Computed values

At the HSE06 level, Pb₃Sn₂S₃TeSe in Cm, monoclinic (remark: doubtful: it includes the strain energy of another functional's geometry) shows an E_mix (ref. Pb₃Sn₂S₃Se₂ and Pb₃Sn₂S₃Te₂, both R3m) of 5.254 meV/atom.